| compound | space group | system | theory | result |
|---|---|---|---|---|
| VO(NO₃)₂ | P4/ncc | - | r2SCAN+U+rVV10 | computed least direct gap 1.36 eV |
| Mn3Fe2Ge | P2/c | - | DFT-r2SCAN | computed band gap 0.0 eV |
| Mn₃Co | P4₂/mnm | (221) surface plane | DFT-r2SCAN | work function 4.5 eV |
| ZrVO₃ | Pna2₁ | - | r2SCAN+U | volume 11 Å³ per atom |
| Bi₂IrO₇ | Pc | - | r2SCAN+rVV10 | density 9.56 g/cm³; energy above competing phases 119 meV/atom; cohesive energy 4.17 eV/atom |
| LiBiS₂ | P3̄m1 | - | DFT-HSE06 | computed band gap 2.1 eV |
| Ti₃RuO₈ | Cm | - | r2SCAN+U | shear modulus 110 GPa; Young's modulus 287 GPa |
| NiCoSe4 | P21/c | - | DFT-PBEsol | net moment 0.0 μB per atom |
| Tl₂SnS₃ | Pnma | - | r2SCAN+rVV10 | bulk modulus 21 GPa |
| AgCuPdO₂ | C2/m | - | DFT-r2SCAN | energy of formation -0.4 eV per atom |
| Rb7Mn2I11 | C2 | - | r2SCAN+U+rVV10 | shear modulus 6 GPa; Young's modulus 15 GPa |
| Lu₂FeCoC₂ | Pmmm | - | DFT-r2SCAN | largest atomic moment 1.96 μB; magnetisation 0.00 T; size of the spin polarisation at Fermi level 0.00 %; lead of parallel spins over the best other order -104.7 meV per magnetic atom |
| Mg₂Fe₂Se₅ | P2/c | - | r2SCAN+rVV10 | density 4.58 g/cm³; energy above competing phases 48 meV/atom; cohesive energy 3.81 eV/atom; states at Fermi level 0.25 per eV per atom |
| Hf2MnCo | P4/mmm | - | DFT-r2SCAN | computed band gap 0.0 eV |
| Bi₂Cu₂O₅ | Pbcm | - | r2SCAN+rVV10 | largest atomic moment 0.59 μB; magnetisation 0.00 T; lead of parallel spins over the best other order -64 meV per magnetic atom |
| CaMnAl₂O₆ | C2 | - | r2SCAN+U | energy of formation -3.0 eV per atom |
| Ti2V10Ga3Sb | Pmmm | - | DFT-r2SCAN | energy of formation -0.3 eV per atom |
| PdInF₅ | P2₁/c | - | DFT-r2SCAN | energy of formation -2.2 eV per atom |
| ordered LaIn₀.₅Ga₀.₅O₃ | P2₁/c | spin-paired calculation | r2SCAN+U | density 7.12 g/cm³ |
| Ti₁₃Mn₅Cu₆O₄ | R3̄m | compare: mixture | RPBE against the same mixture relaxed again | energy in RPBE above the mixture of its competing phases 0.0 meV per atom |
| Zn₃HfO₅ | P6₃/mmc | - | DFT-r2SCAN | net moment 0.0 μB per atom |
| Sn5Si | C2/m | - | DFT-r2SCAN | energy of formation 0.1 eV per atom |
| Y2GaP3 | Imm2 | - | r2SCAN+rVV10 | volume 22 Å³ per atom |
| MgFeTe3 | P21 | no spin | r2SCAN+rVV10 | density 6.19 g/cm³; cohesive energy 3.22 eV/atom |